{"formula": "ordered Ga1.5Al0.5O3", "sg": "#148", "xc": "r2SCAN", "1D u_rms(Ga) at 0 K [Å]": 0.035, "1D u_rms(Al) at 0 K [Å]": 0.042, "1D u_rms(O) at 0 K [Å]": 0.049}